Computed values

According to DFT (r2SCAN), Mg2SnO4 (Pbam) has an electron effective mass m* of 0.34 m_0.

At the DFT (r2SCAN) level, LaAgO2 (R-3m, No. 166) shows an electron effective mass m* of 0.40 m_0.